Mo2ReSe6 (Cm, monoclinic), two-dimensional (2D) nanosheet, 2 layers by HSE06+D3(BJ) => calculated band gap 0.00 eV
Cu2HgSnSTe3 (Cm, monoclinic), In incorporated on the Hg sublattice (InHg), 1 in 4 by DFT (PBEsol) => electronic density of states near the Fermi level (within about 0.4 eV) 0.216 states/eV per atom
In2B5N7 (Cm, monoclinic), Si incorporated on the B sublattice (SiB) (site 4 of 5), 1 in 15 by r²SCAN+rVV10 (remark: doubtful) => substitutional energy 0.25 eV
Hf2Si (P-62m, hexagonal) by r²SCAN+SOC => ΔE_f -0.72 eV per atom [observed: Hf2Si (I4/mcm): formation enthalpy = -190 kJ/mol (298 K)]
Nb2CoAl3 (P63/mmc, hexagonal) by hybrid DFT (HSE06) => calculated band gap 0.00 eV
Tl2Pb2Se3 (110) surface (C2/m, monoclinic), 12.4 Å film by DFT (r2SCAN) => electron affinity (EA) 3.48 eV
MoNi3 (10-10) surface (P63/mmc, hexagonal), 13.0 Å film by DFT (LDA) => WF 4.92 eV
Tb2BiO2 (101) surface (I4/mmm, tetragonal), 3.7 Å film by BEEF-vdW (remark: doubtful: it includes the strain energy of another functional's geometry) => E_surf 0.82 J/m2
GaAlS2Se (Cm, monoclinic), Pb incorporated on the Al sublattice (PbAl), 1 in 6 by B1WC => calculated max. energy gap near E_F 1.445 eV, calculated highest occupied to lowest unoccupied eigenvalue gap 0.629 eV, net spin magnetic moment per cell 0.979 μ_B, largest local magnetic moment (spin contribution) 0.202 μ_B
CaMgP2Se6, neutral Mg antisite on the P site (MgP) in a sheet, 30-atom cell by DFT (LDA) (remark: doubtful) => WF 6.06 eV
Cu3BiS4 (I-42m), Co substituting for Cu (site 1 of 2), 16.7% Co by r²SCAN+rVV10 => electronic density of states near the Fermi level (within about 0.4 eV) 0.528 states/eV per atom
HfMo2Ga2 (101) surface (P4/mbm, tetragonal), 10.6 Å film by hybrid DFT (HSE06) => electronic density of states near the Fermi level (within about 0.2 eV) 0.354 states/eV per atom
ScCoC2 (P4/nmm, tetragonal) by hybrid DFT (HSE06) => volume per atom 9.9 A^3/atom
ZrNiSi (Imm2), (100) surface, 3.9 Å film by DFT (LDA) => electronic density of states near the Fermi level (within about 0.2 eV) 1.134 states/eV per atom
TiCu2Ga (110) surface (Fm-3m, cubic), 8.4 Å film by mBEEF => electronic density of states near the Fermi level (within about 0.2 eV) 0.567 states/eV per atom
W2SeTe3 (Pmc21), sheet, 3 layers by r²SCAN+rVV10 (remark: doubtful) => electron affinity (EA) 3.56 eV